At the DFT-LDA level, barium platinum palladium antimonide (Ba2Pt2Pd2Sb3) [No. 119] shows a density of states within about 0.2 eV of the Fermi level of 0.459 states/eV per atom.

At the SCAN+rVV10 level, the V-Co compound V3Co7 [No. 12] (-0.5% biaxial strain in the (100) plane) shows a density of states within about 0.2 eV of the Fermi level of 0.821 states/eV per atom.

At the LDA (VWN) level, FeCoIn [P63/mmc] shows a density of states within about 0.2 eV of the Fermi level of 0.897 states/eV per atom, a spin polarisation near the Fermi level of -36.21 % and a largest spin moment on one atom of 2.516 μB.

At the GGA-PBEsol level, Hf3Zr3PtSb2 [P-62m] (-1% biaxial strain in the (11-20) plane) shows a density of states within about 0.2 eV of the Fermi level of 0.573 states/eV per atom, an energy relative to the unstrained cell of 3.021 meV/atom and a mean in-plane stress, positive in tension of -2.341 GPa.

According to r²SCAN+SOC, molybdenum arsenide (Mo2As3) [No. 12] has a density of states within about 0.2 eV of the Fermi level of 0.379 states/eV per atom.

At the DFT-LDA level, the In-Bi compound InBi2 [No. 191] (-0.8% uniaxial strain along [1-100]) shows a density of states within about 0.2 eV of the Fermi level of 0.520 states/eV per atom.

At the HSE level, the U-Ni-In compound U2Ni2In [No. 127] shows a density of states within about 0.2 eV of the Fermi level of 0.535 states/eV per atom, a spin polarisation near the Fermi level of 26.31 % and a largest spin moment on one atom of 1.927 μB.

At the MN12-SX level, zirconium aluminum carbide (Zr5AlC2) [No. 187] shows a density of states within about 0.2 eV of the Fermi level of 0.273 states/eV per atom.

According to r²SCAN, the Pt-Al compound Pt3Al4 [No. 166] (on the lattice of Rh3Al4) has a density of states within about 0.2 eV of the Fermi level of 0.320 states/eV per atom.

At the TASK level, indium(I) oxide [No. 166] shows a density of states within about 0.2 eV of the Fermi level of 0.171 states/eV per atom.

According to rMS-RPBEl, HfZr4CN4 [R3m] has a density of states within about 0.2 eV of the Fermi level of 0.308 states/eV per atom.

At the BEEF-vdW level, ScAgLiAl [F-43m] shows a density of states within about 0.2 eV of the Fermi level of 0.189 states/eV per atom, a mean Fermi velocity of 3.102 10⁵ m/s, a shear modulus (Hill average) of 44.41 GPa, a Young's modulus (Hill average) of 110.5 GPa, an elastic constant C11 of 101.0 GPa and an elastic constant C12 of 57.66 GPa.

According to r²SCAN, Cs2TcFCl5 [No. 107] has a density of states within about 0.2 eV of the Fermi level of 1.611 states/eV per atom.

According to GGA-PBEsol, the Cu-Ag compound Cu2Ag [No. 139] has a density of states within about 0.2 eV of the Fermi level of 0.285 states/eV per atom, a mean Fermi velocity of 10.27 10⁵ m/s, a shear modulus (Hill average) of 39.97 GPa, a Young's modulus (Hill average) of 109.8 GPa, an elastic constant C11 of 201.3 GPa and an elastic constant C12 of 98.67 GPa.

According to r²SCAN-L, Ta4Mo3 [I4/mmm] (+2% uniaxial strain along [100], other dimensions held) has a density of states within about 0.2 eV of the Fermi level of 0.906 states/eV per atom, an energy relative to the unstrained cell of 6.230 meV/atom and a uniaxial stress, positive in tension of 6.386 GPa.

According to r²SCAN+rVV10, WMo [Cmm2] (+3% biaxial strain in the (001) plane, other dimensions held) has a density of states within about 0.2 eV of the Fermi level of 0.505 states/eV per atom.

At the r²SCAN level, niobium boride (Nb3B2) [No. 127] shows a density of states within about 0.2 eV of the Fermi level of 0.249 states/eV per atom.

According to r²SCAN, the Ru-Pt-Pd-Ni compound Ru2PtPdNi4 [No. 25] (+2% biaxial strain in the (010) plane, other dimensions held) has a density of states within about 0.2 eV of the Fermi level of 1.750 states/eV per atom, an energy relative to the unstrained cell of 15.45 meV/atom and a mean in-plane stress, positive in tension of 9.573 GPa.

According to r²SCAN, the Nb-Sn compound NbSn [No. 139] (+1.6% uniaxial strain along [001], other dimensions held) has a density of states within about 0.2 eV of the Fermi level of 0.683 states/eV per atom, a mean Fermi velocity of 3.626 10⁵ m/s, an energy relative to the unstrained cell of 3.156 meV/atom and a uniaxial stress, positive in tension of 2.996 GPa.

According to DFT-LDA, the Ir-Pt compound Ir7Pt [No. 42] has a density of states within about 0.2 eV of the Fermi level of 1.271 states/eV per atom.

At the r²SCAN level, copper germanium sulphide [No. 44] (+3% biaxial strain in the (100) plane) shows a density of states within about 0.2 eV of the Fermi level of 0.041 states/eV per atom and a mean in-plane stress, positive in tension of 4.137 GPa.

According to r²SCAN, Pb2Ge3C [No. 8] (at 4 GPa) has a density of states within about 0.2 eV of the Fermi level of 0.102 states/eV per atom.

At the DFT-LDA level, the Cr-Ni compound CrNi3 [No. 47] (+1.5% biaxial strain in the (001) plane, other dimensions held) shows a density of states within about 0.2 eV of the Fermi level of 1.278 states/eV per atom, a mean Fermi velocity of 2.516 10⁵ m/s, a largest spin moment on one atom of 0.001 μB, an energy relative to the unstrained cell of 9.208 meV/atom and a mean in-plane stress, positive in tension of 9.489 GPa.

According to r²SCAN, the Mo-Ni compound MoNi3 [No. 194] has a density of states within about 0.2 eV of the Fermi level of 0.972 states/eV per atom, a shear modulus (Hill average) of 98.89 GPa, a Young's modulus (Hill average) of 262.2 GPa, an energy relative to the Pmmn structure of 63.53 meV/atom, a Poisson's ratio (Hill average) of 0.326 and a longitudinal speed of sound in a polycrystal of 6.263 km/s.